When a free-standing (100) film of 8 cation layers cut from anatase (I41/amd) TiO2 (2×1 cell, with 2 × (O replaced by 2 Cl) on each face per 72 Å² cell) is calculated with one-shot HSE06 on r2SCAN+rVV10 orbitals and geometries (remark: not checked against measurements; one-shot gaps come out too wide in this compound; the k-mesh can miss a band edge), the electron affinity (mean of both faces) is 5.03 eV and the calculated band gap (counting any surface states) is 4.03 eV.
When a slab model of the orthorhombic Pca21 ZrO$_{2}$ (001) surface (free-standing, 6 cation layers) (polar axis c, with 1 HCl taken up on each face per 27 Å² cell, faces named by its polarization as cut) is calculated with r2SCAN+rVV10 (remark: not checked against measurements; the film left that phase as it relaxed, and what it became depends on the search; sensitive to the arrangement of H; the k-mesh can miss a band edge), the electron affinity (polarization's positive face) is 4.16 eV.
We ran one-shot HSE06 on r2SCAN+rVV10 orbitals and geometries on a free-standing (110) film of 8 cation layers cut from monoclinic (P21/c) Hf0.5Zr0.5O2 (Hf and Zr in alternate planes, with 3 × (O added as a peroxide) on each face per 38 Å² cell) (remark: not checked against measurements; the k-mesh can miss a band edge) and found that its electron affinity (from the bulk band edge, face with the higher vacuum level) is 3.65 eV and its electron affinity (from the bulk band edge, face with the lower vacuum level) is 3.15 eV.
When a vacuum-separated HfO$_{2}$ (210) slab containing 8 cation planes and constructed from the antipolar orthorhombic structure (space group Pbca) (indexed on a 10.0 × 5.2 × 5.0 Å cell, with 3 H2O taken up on each face per 73 Å² cell) is calculated with one-shot HSE06 on r2SCAN+rVV10 orbitals and geometries (remark: not checked against measurements; sensitive to the arrangement of H; the k-mesh can miss a band edge), the electron affinity (from the bulk band edge, mean of both faces) is 1.33 eV.